DFT results

compound & system & method & remark & electron barrier shift (positive for an increase in effective work function) [eV] \\
\hline
O vacancy in amorphous SiO$_{2}$ stack with TiN(001) electrodes and 1.7 extra O per nm² & d = 2.0 Å from the electrode's outermost plane, interface 1, 2 Si + 1 Ti coordination, 8.6×10¹³ cm^-2 & DFT (PBEsol) & one site in one model; only its sign was checked against measurements & 0.02 \\